{"formula": "In2GaPAs2", "sg": "P3m1", "xc": "PET-OMAD-S (machine-learned potential)", "elastic stiffness constant C44 [GPa]": 25.41}
{"formula": "cubic Lu₂TiAlO₆", "sg": "Fm3̄m", "xc": "PBEsol", "formation energy from the elements [eV/atom]": -3.03}